First-principles data

- surface dissociation step SiH₂Cl* + * → SiHCl* + H* on Co/Si-terminated CoSi(100): harmonic transition-state theory on optB88-vdW//rev-vdW-DF2 (remark: the same calculation in rev-vdW-DF2 missed its lab check on barriers) log10 of the forward rate constant in s⁻¹ (200 °C) 10.8, log10 of the forward rate constant in s⁻¹ (300 °C) 11.3, log10 of the forward rate constant in s⁻¹ (400 °C) 11.7
- gas-phase dissociation AsMe2(SMe)⁺ → AsMe2 + SMe⁺: ωB97M-V//ωB97X-D3(BJ) (remark: not checked against measurements) dissociation energy at 0 K 3.85 eV
- the gas-phase dissociative electron attachment e⁻ + SiMeI2 → SiI2⁻ + CH3: ωB97M-V//ωB97X-D3(BJ) (remark: not checked against measurements) thermochemical threshold energy at 0 K 0.33 eV
- layered hexagonal (held flat) ZnO with Mg on 33.3% of the cation sites, clamped to the wurtzite phase's (0001) plane at -1% biaxial strain, one quasi-random Zn32Mg16O48 cell: HSE06 on r2SCAN+rVV10 geometries (remark: not checked against measurements) energy relative to the wurtzite film 311.4 meV per formula unit
- baddeleyite-type HfO₂, substitutional strontium on the hafnium site, spin-polarized, total moment 0 μB at charge state 0 and 1 μB at charge state -1, not the lowest-energy structure but a metastable one at charge state -1: HISS (remark: one charge is never the lowest (negative U); the carrier changes its orbital on the way; one vibration describes it poorly; the host also self-traps holes; such barriers missed their lab check, and real ones can be far lower) classical capture barrier from the configuration-coordinate curves (hole capture at charge -1) 0.74 eV
- amorphous InGaZnO4 (cooled at 3 K/ps), In atom (neighbours O at 2.06, 2.15, 2.17, 2.18, 2.42 and 2.50 Å; nearest metal In at 3.11 Å; 3.95 Å from the defect) at an O vacancy (charge +1; the missing O was bonded to 2 In, 1 Ga and 1 Zn; nearest metals Ga at 1.5 Å, Zn at 2.0 Å, In at 2.1 Å, In at 2.6 Å and Zn at 3.3 Å): HSE06 on r2SCAN geometries (remark: not checked against measurements; a learned potential made the glass; this method's Ga and In couplings were 30 to 70% too small in two measured radicals; the isotropic part lacks core polarization; this form is never the stable one in HSE06) isotropic ¹¹⁵In hyperfine coupling 100 MHz, principal ¹¹⁵In hyperfine value (smallest in size) 95.0 MHz, principal ¹¹⁵In hyperfine value (middle in size) 96.0 MHz, principal ¹¹⁵In hyperfine value (largest in size) 107 MHz
- gas-phase dissociation GaMe2(CH2Ph) → GaMe2 + CH2Ph: B2GP-PLYP-D3(BJ)//ωB97X-D3(BJ) (remark: not checked against measurements; spin-contaminated) bond dissociation energy at 0 K 2.91 eV
- (0001) surface of AlN with 3/4 of the first-layer aluminum atoms bonded to NH₂ and 1/4 to NH₃, etch step *Al + *NH2 + HF(g) + H2O(g) → *Al-F + H2O(g) + NH3(g) (HF turning NH2 into NH3, with H2O as the proton's relay), 1.00 nm² surface cell: r2SCAN+rVV10 (remark: not checked against measurements; includes a rearrangement after desorption; the polar slab has an unscreened field) overall barrier (largest rise from any state to a later one, desorption included) 1.57 eV
- Ru (P6₃/mmc, No. 194), one-dimensional strain normal to (0001), laterally clamped: r²SCAN true tensile stress (at 1.2% tensile strain) 7.81 GPa, true tensile stress (at 3% tensile strain) 18.2 GPa, true tensile stress (at 6% tensile strain) 32.4 GPa
- gaseous MoCl(NMe2), name: chloro(dimethylamido)molybdenum: PBE0-D3(BJ)//ωB97X-D3(BJ) (remark: not checked against measurements) vertical ionization energy 7.49 eV, adiabatic ionization energy 6.86 eV, vertical electron affinity 0.54 eV
- CoSi2 (Fm-3m), free-standing 3.07 nm thick (111) film, 30 atomic layers, both faces Si-terminated and cut 0.77 Å above the next Co layer, with 8.2 H atoms/nm² adsorbed in an ordered layer on the top face, 300 K, current along [10-1], by projection on atomic spheres: r²SCAN share of the ballistic conductance (on the adsorbed H) 0.1 %, share of the ballistic conductance (layer 1 from the top, Si) 0.8 %, share of the ballistic conductance (layer 2 from the top, Co) 4.2 %, share of the ballistic conductance (layer 3 from the top, Si) 0.6 %, share of the ballistic conductance (layer 4 from the top, Si) 0.7 %, share of the ballistic conductance (layer 5 from the top, Co) 5.9 %
- amorphous Al2O3, reaction Al-O + HF → Al-F + H-O of one molecule with one Al-O bond, at one 1.91 Å bond picked as typical, with the attacked Al bonded to 5 O, and the leaving O to 4 Al at angles of 91°, 92° and 156° to the bond, in the product: r2SCAN+rVV10 (remark: a learned potential made the glass; the molecule splits at another bond first; the attacked bond doesn't fully break) Bader charge of the attacked Al 2.52 e, Bader charge of the leaving O -1.59 e, Bader charge of the molecule's F -0.85 e, Bader charge of the transferred H 0.67 e
- Zn(SH)⁺ + SH⁻ channel in the electron-impact ion-pair dissociation of gas-phase Zn(SH)₂: ωB97M-V//ωB97X-D3(BJ) (remark: not checked against measurements) thermochemical threshold energy at 0 K 9.44 eV
- gas-phase dissociative ionization e⁻ + ZrCp(NMe2)2 → Zr(NMe2)2⁺ + Cp + 2 e⁻: B2GP-PLYP-D3(BJ)//ωB97X-D3(BJ) (remark: not checked against measurements) thermochemical threshold energy at 0 K 9.98 eV
- amorphous Ga-Zn oxide (Ga:Zn = 1:1), O atom (bonded to 2 Ga and 1 Zn; 3.77 Å from the defect) at an O vacancy (charge +2; the missing O was bonded to 1 Ga and 3 Zn; nearest metals Ga at 2.1 Å, Zn at 2.2 Å, Zn at 2.2 Å, Zn at 2.2 Å and Ga at 3.0 Å): HSE06 on r2SCAN geometries (remark: such values missed their lab check; a learned potential made the glass; includes a lasting rearrangement of the glass; the sign means little, as η is near 1) quadrupole coupling C_Q of ¹⁷O 5.78 MHz
- reaction WCl₆(gas) + 5/3 Si₃H₈(gas) ⟶ WSi₂(solid) + 3 SiCl₂(gas) + 20/3 H₂(gas): rev-vdW-DF2 (remark: this method missed its lab check, putting depositions too far uphill) electronic reaction energy -0.94 eV, reaction free energy with each gas at 1 bar (200 °C) -5.38 eV, reaction free energy with each gas at 1 bar (300 °C) -6.21 eV, reaction free energy with each gas at 1 bar (400 °C) -7.04 eV
- amorphous In-Ga oxide (In:Ga = 1:5), O atom (bonded to 1 In and 2 Ga at 1.84 to 2.12 Å), defect-free, quenched sample 1: LAK on r2SCAN geometries (remark: such values missed their lab check; a learned potential made the glass) quadrupole coupling C_Q of ¹⁷O 6.49 MHz
- Pd₂Si (P6̄2m, No. 189): r²SCAN (remark: not checked against measurements; the phonons aren't converged) electron-phonon coupling constant λ 0.363, transport electron-phonon coupling constant λ_tr (along a) 0.391, transport electron-phonon coupling constant λ_tr (along c) 0.432, logarithmic average phonon energy ω_log 9.05 meV
- W-for-Si substitution at the (110) twin interface in MnP-type NiSi, energetically preferred site, 0.68 nm² of boundary area per solute atom: r²SCAN shortest W-Si distance from the solute 2.41 Å, shortest W-Ni distance from the solute 2.45 Å, Bader charge of the W solute 0.64 e, Voronoi volume of the W solute 12.9 Å³
- bare Cu(111) versus methylated amorphous SiO₂ (a model of SiOCH), with 2.8 Si-CH₃ and 1.4 OH per nm², initial uptake of tricarbonyl(2,3-dimethylbutadiene)ruthenium after the inhibitor butanethiol (100 Pa; a layer with a one-molecule gap in each cell wherever it stays), precursor supplied at 10 Pa: transition-state theory on r2SCAN+rVV10 (no better than guessing on published processes) (remark: this method missed its lab check on sticking probabilities; first steps on ideal surfaces, not a film's selectivity; one patch of a glass that a learned potential made; the limits are for a further step that takes 1 s or no time; the slab may have a lower form; this approach missed its lab check on selectivity; uptake on Cu(111) is rough; uptake on SiOCH may be too low) lower limit of log10 of the uptake rate on Cu(111) over that on SiOCH (250 °C) -17.3, upper limit of log10 of the uptake rate on Cu(111) over that on SiOCH (250 °C) -14.3
- one Mo atom on free-standing graphene with a trivacancy: r2SCAN+rVV10 (remark: not checked against measurements; may not be converged; leaving the opening costs more) barrier to pass through the sheet from where it lands 0.27 eV
- RuAl (Pm3̄m, No. 221), unsupported (100) film with a thickness of 0.45 nm, made, 3-layer slab, Al-terminated on both sides: RPBE on rescaled r2SCAN geometries (remark: not checked against measurements) excess energy over the bulk crystal (0 K, surplus atoms referred to Al metal) 0.342 eV/atom, excess energy per nominal surface area (0 K, surplus atoms referred to Al metal) 0.90 J/m²
- the reaction Rh(C2H4)2(acac)(g) + 19/4 O2(g) → Rh(s) + 2 C2H4(g) + 3 CO2(g) + 2 CO(g) + 7/2 H2O(g), acac: acetylacetonate: r2SCAN+rVV10//rev-vdW-DF2 (remark: this method missed its lab check, putting depositions too far uphill) electronic reaction energy -16.39 eV, reaction free energy with each gas at 1 bar (200 °C) -19.94 eV, reaction free energy with each gas at 1 bar (300 °C) -20.64 eV, reaction free energy with each gas at 1 bar (400 °C) -21.33 eV
- tin atom replacing selenium in a free-standing 2H-WSe₂ monolayer: rev-vdW-DF2 (remark: not checked against measurements) formation energy when neutral (from α-Sn and solid Se) 2.87 eV